{"formula": "C26H36N2O6P2", "sg": "P-1", "xc": "r2SCAN+rVV10", "electron effective mass along [001] [m_e]": 6.8, "m_n* at 8° to the bc-plane normal [m_e]": 12, "electron effective mass at 10° from the normal to the ac plane [m_e]": 29}
{"formula": "Ca2Os2O7", "sg": "C2", "xc": "r2SCAN meta-GGA", "closest Os–O contact distance [Å]": 1.88, "closest Ca–O contact distance [Å]": 2.22}
{"formula": "K2In3", "sg": "I4/mmm", "xc": "r2SCAN meta-GGA", "energy offset between the first and second valence bands [eV]": 0.09}
{"formula": "ZnNiCoY₂", "sg": "Imm2, no. 44", "xc": "r2SCAN meta-GGA", "3d orbital population per Zn atom (occupied states)": 9.9, "occupied Zn 3d band center relative to the Fermi level [eV]": -7.20}